formula  symmetry  system  method  remark  result
potassium magnesium zinc oxide (K2Mg2ZnO4)  C2/c  -  DFT-r2SCAN  -  volume 15 Å³/atom
hafnium zirconium oxide (Hf3Zr9O4)  R32  face: (0 0 1)  a learned potential, on slabs that it relaxed and DFT didn't  -  area-weighted surface energy of the Wulff shape (MLIP-relaxed slabs, no DFT relaxation) 2.13 J m-2; percentage area of the dominant form in the equilibrium habit, from slabs optimised with a machine-learned interatomic potential and not DFT 54 %; Wulff shape flatness (MLIP-relaxed slabs, no DFT relaxation) 1; Wulff shape elongation (MLIP-relaxed slabs, no DFT relaxation) 1.04; sphericity of the equilibrium crystal shape from slabs relaxed with a machine-learning potential rather than DFT 0.96; proportion of the equilibrium habit covered by {001} faces, based on MLP-relaxed slabs without DFT re-relaxation 10 %
calcium tin oxide (CaSn2O3)  Pcca  -  r²SCAN+rVV10  -  ΔHf -2.1 eV atom⁻¹
Cd2ZnTe2Se  Cmc21  point defect B_Cd  a hydrogen-like model (on r²SCAN's band mass)  a hydrogen-like estimate  HSE06 donor charge transition level below the conduction band minimum 0.01 eV; deepest defect energy level above the VBM or below the CBM, whichever is closer (DFT-HSE06) 0.01 eV
indium tin fluoride (InSnF3)  Cm  -  DFT-HSE06  -  computed band gap 2.5 eV
Cu3Be intermetallic  P4/mmm  -  DFT-r2SCAN  -  ΔHf 0.0 eV atom⁻¹
barium yttrium nickel oxide (BaY2NiO5)  Immm  -  a learned potential, on slabs that it relaxed and DFT didn't  -  area-weighted surface energy of the Wulff shape (MLIP-relaxed slabs, no DFT relaxation) 1.20 J m-2; percentage area of the dominant form in the equilibrium habit, from slabs optimised with a machine-learned interatomic potential and not DFT 38 %; Wulff shape flatness (MLIP-relaxed slabs, no DFT relaxation) 1.12; Wulff shape elongation (MLIP-relaxed slabs, no DFT relaxation) 1.02; sphericity of the equilibrium crystal shape from slabs relaxed with a machine-learning potential rather than DFT 0.92
zirconium tungsten nitride (Zr3WN6)  Ia-3  ion: Cu, by: interstitial, directions: 1  r²SCAN (on a learned potential's structures, which DFT didn't relax again where its forces were small, with any size correction from that potential's own relaxations)  here with no correction for the supercell's size  copper interstitial migration energy along the most favorable pathway 0.697 eV
yttrium platinum boride (YPt2B)  P6222  (10-10) surface  DFT-r2SCAN  -  surface energy per unit area 1.8 J m-2
La3MgCu3 intermetallic  Cmcm  (1 3 0) surface  DFT-r2SCAN  on (130), C next to La, H to Cu and La  r2SCAN CH4* dissociation barrier 0.87 eV; energy barrier for dissociating gaseous CH4 on the surface (r²SCAN) 0.674 eV; r2SCAN energy of CH4 fragments coadsorbed on neighboring sites -0.67 eV; r2SCAN transition-state energy for CH4 dissociation 0.67 eV
TcNi  P4/mmm  -  DFT-r2SCAN  -  current spin polarization P (majority minus minority) 0.00 %; smallest principal value of the plasma frequency tensor 5.85 eV; intraband plasma frequency maximised over crystal directions 8.60 eV; ρλ figure of merit 5.4 10⁻¹⁶ Ω m²; ρλ along the best axis 3.9 10⁻¹⁶ Ω m²; resistivity times electron mean free path along the axis where the product is largest 6.9 10⁻¹⁶ Ω m²
Pu2Ir3Ga intermetallic  R-3m  -  r²SCAN, from the Fermi surface  -  average plasma frequency 3.09 eV
In4SiSb2Te  I-42m  -  DFT-HSE06  -  computed band gap 0.7 eV
CaMnB2O5  P21/c  -  r²SCAN+U  -  density ρ 3.34 g/cc; energy relative to competing phases -1 meV per atom
Fe7Al12 intermetallic  P-1  (1 -1 1) surface  DFT-r2SCAN  -  surface energy per unit area 1.8 J m-2
Mo5Te2Se6  Cmce  -  r²SCAN+D4  -  density ρ 7.67 g/cc; DOS(EF) 0.589 per eV per atom